Compound & Case & Method & Remark & Arrhenius activation energy referenced to the adsorbed state at 250 °C [eV] & log10 of the forward rate constant from the adsorbed state (s⁻¹) at 250 °C & Base-10 logarithm of the reactive sticking coefficient, 250 °C \\
\hline
OH-terminated amorphous SiO2 (4.1 OH nm⁻²) & reaction O-H* + Ta(NMe2)5 → O-Ta(NMe2)4* + HNMe2 (Ta(NMe2)5 = pentakis(dimethylamido)tantalum) at a full inhibitor layer of (dimethylamino)trimethylsilane (bound by SiMe3(NMe2) + H* → SiC3H9* + C2H7N; 2.8 per nm²), lateral cell area 1.45 nm², under 10 Pa of gas & transition-state theory on rev-vdW-DF2//r2SCAN+rVV10 & not checked against measurements; a higher saddle may lie on the way; one patch of a glass that a learned potential made; the slab has a lower form; with estimated vibrations & 3.30 & -19.1 & -37.5 \\